bare C54-phase TiSi2(001), Zr atom (in C9H17N2Zr; bonded to 2 N and 5 C, and to 2 Si and Ti of the surface) of reacted ZrCp(NMe2)3 (split into C9H17N2Zr (on Si and Ti) and C2H6N (on Ti)), coverage 0.64 × 10¹⁴ cm⁻² / r2SCAN+rVV10 (remark: the thin slab distorts; the surface is metastable, as it has a lower form; other products may be lower) / bond length Zr-Ti (to the surface): 3.52 Å / height above the adsorbate-free surface's top heavy atom: 2.5 Å